According to HSEsol, Ga8N2AsP3Sb2 (#5) (remark: doubtful: it includes the strain energy of another functional's geometry) has a ΔH_mix relative to Ga4NAs2Sb (I-42m) and Ga4NP2Sb (I-42m) of -0.187 meV atom⁻¹.